DFT results

Formula & Symmetry & System & expt. & Theory & Remark & Result \\
\hline
sodalite-type Ca$_{4}$Al$_{6}$O$_{13}$ & - & substitutional Se impurity at the O site (3-fold site), 1 in 26 & - & HSE12s & - & computed widest gap in the density of states around E$_{F}$ 4.723 eV; computed HOMO-LUMO gap 4.723 eV \\
orthorhombic MgCd$_{3}$Hg$_{4}$Te$_{8}$ & Pmm2, orthorhombic & - & - & HSE06 hybrid DFT & - & computed widest gap in the density of states around E$_{F}$ 0.634 eV; computed HOMO-LUMO gap 0.634 eV \\
15R-SiC & R3m & Mn substituting for Si (site 2 of 5), 1 in 20 & undoped SiC (15R, R3m): band gap 3.0 eV (indirect) & HISS & doubtful & computed widest gap in the density of states around E$_{F}$ 0.587 eV \\
orthorhombic Ga$_{3}$AlP$_{2}$As$_{2}$ & Cmm2, orthorhombic & - & - & mBEEF & - & computed widest gap in the density of states around E$_{F}$ 1.758 eV; computed HOMO-LUMO gap 1.758 eV \\
triclinic InAl$_{2}$AsSb$_{2}$ & P1, triclinic & - & - & r2SCAN meta-GGA & - & computed widest gap in the density of states around E$_{F}$ 0.680 eV; computed HOMO-LUMO gap 0.680 eV \\
rhombohedral Gd$_{3}$YO$_{6}$ & R$\bar{3}$, rhombohedral & - & - & HSE06 hybrid DFT & - & computed widest gap in the density of states around E$_{F}$ 5.420 eV; computed HOMO-LUMO gap 5.420 eV; largest local magnetic moment (spin contribution) 6.927 Bohr magnetons \\
rhombohedral Cd$_{2}$Zn$_{3}$S$_{3}$Se$_{2}$ & R3m, rhombohedral & - & - & AM05 & - & computed widest gap in the density of states around E$_{F}$ 0.708 eV; computed HOMO-LUMO gap 0.708 eV \\
rhombohedral LuTlS$_{2}$ & R$\bar{3}$m, rhombohedral & substitutional In impurity at the Tl site, 1 in 7 & - & HSE06 hybrid DFT & - & computed widest gap in the density of states around E$_{F}$ 1.683 eV; computed HOMO-LUMO gap 1.683 eV \\
monoclinic MgZn$_{2}$SSe$_{2}$ & Cm, monoclinic & - & - & HSE06 hybrid DFT & - & computed widest gap in the density of states around E$_{F}$ 2.918 eV; computed HOMO-LUMO gap 2.918 eV \\
orthorhombic BaAl$_{4}$S$_{7}$ & Pmn2$_{1}$, orthorhombic & - & - & HSE06 hybrid DFT & - & computed widest gap in the density of states around E$_{F}$ 4.199 eV; computed HOMO-LUMO gap 4.199 eV \\
Pt$_{2}$SSe$_{3}$ & - & substitutional As impurity at the Se site (site 2 of 2) in a sheet, 1 in 12 & - & HSE06 hybrid DFT & - & computed widest gap in the density of states around E$_{F}$ 1.561 eV; computed HOMO-LUMO gap 0.000 eV \\
cubic AlF$_{3}$ & - & neutral He at an interstitial site, 64-atom cell & undoped AlF3 (R-3c): band gap 11.0 eV (approximate value) & HSE06 hybrid DFT & - & computed widest gap in the density of states around E$_{F}$ 10.19 eV; computed HOMO-LUMO gap 10.19 eV \\
triclinic Ga$_{7}$N$_{2}$P$_{3}$As$_{2}$ & P1, triclinic & substitutional O impurity at the N site (site 2 of 2), 1 in 4 & - & HSE06 hybrid DFT & - & computed widest gap in the density of states around E$_{F}$ 0.494 eV; computed HOMO-LUMO gap 0.000 eV \\
trigonal MgZnO$_{2}$ & P3m1, trigonal & neutral O vacancy (site 6 of 6), 36-atom cell & Mg0.5Zn0.5O (alloy): band gap 4.5 eV (film) & PBE0@PBE & - & computed widest gap in the density of states around E$_{F}$ 3.090 eV; computed HOMO-LUMO gap 3.090 eV \\
CsLaCdTe3 & Cmcm & S substituting for Te (4-fold site), 1 in 18 & - & HSE06 hybrid DFT & - & computed widest gap in the density of states around E$_{F}$ 2.461 eV; computed HOMO-LUMO gap 2.461 eV \\
MgTl2SiTe4 & I-42m & - & - & evGW@r2SCAN & - & computed widest gap in the density of states around E$_{F}$ 1.325 eV; computed HOMO-LUMO gap 1.325 eV \\
triclinic CaSbO$_{4}$ & P$\bar{1}$, triclinic & - & - & DD-PBE0 & - & computed widest gap in the density of states around E$_{F}$ 5.920 eV; computed HOMO-LUMO gap 5.920 eV \\
Ge3N4 & I41/amd & Ru substituting for Ge (6-fold site), 1 in 12 & - & DFT-LDA & doubtful & computed widest gap in the density of states around E$_{F}$ 0.664 eV \\
orthorhombic BeHgZnS$_{3}$ & Imm2, orthorhombic & - & - & PBEsol0 & - & computed widest gap in the density of states around E$_{F}$ 3.031 eV; computed HOMO-LUMO gap 3.031 eV \\
orthorhombic Ga$_{4}$NP$_{3}$ & Pmm2, orthorhombic & substitutional Te impurity at the P site (site 2 of 2), 1 in 12 & - & HSE06 hybrid DFT & - & computed widest gap in the density of states around E$_{F}$ 0.589 eV; computed HOMO-LUMO gap 0.000 eV \\
rhombohedral Ba$_{3}$As$_{2}$O$_{8}$ & R$\bar{3}$m, rhombohedral & substitutional P impurity at the O site (2-fold site), 1 in 16 & - & HSE06 hybrid DFT & - & computed widest gap in the density of states around E$_{F}$ 2.171 eV; computed HOMO-LUMO gap 1.291 eV; total spin magnetic moment of the cell 1 Bohr magnetons \\
trigonal Pb$_{6}$S$_{2}$Se$_{3}$Te & P$\bar{3}$m1, trigonal & neutral Te on the S site, 48-atom cell & - & HSE06 hybrid DFT & - & computed widest gap in the density of states around E$_{F}$ 0.775 eV; computed HOMO-LUMO gap 0.775 eV \\
tetragonal Cu$_{2}$ZnSnS$_{4}$ & I$\bar{4}$2m, tetragonal & substitutional Au impurity at the Cu site, 1 in 10 & - & HISS+SOC & - & computed widest gap in the density of states around E$_{F}$ 1.692 eV; computed HOMO-LUMO gap 1.692 eV \\
Pb6SnTe7 & R-3 & - & - & HSE06 hybrid DFT & - & computed widest gap in the density of states around E$_{F}$ 1.026 eV; computed HOMO-LUMO gap 1.026 eV \\